Computed values

crystal; space group; theory; electron effective mass [m_e]
BeCdZn2Se4; Cm; r2SCAN meta-GGA; 0.15